With DFT (r2SCAN), we obtain for V<sub>3</sub>RhN in Pm-3m a V<sub>zz</sub>(N) of -0.03 ×10²¹ V/m². Calculations on C<sub>10</sub>H<sub>7</sub>F<sub>2</sub>MnO<sub>2</sub> in P-1 with r2SCAN+rVV10 yield a V<sub>zz</sub>(Mn) of 6.69 ×10²¹ V/m², an asymmetry parameter of the electric field gradient at Mn of 0.11, an absolute value of the nuclear quadrupole coupling constant of manganese of 53.4 MHz and a highest-frequency Mn NQR line of 16.0 MHz.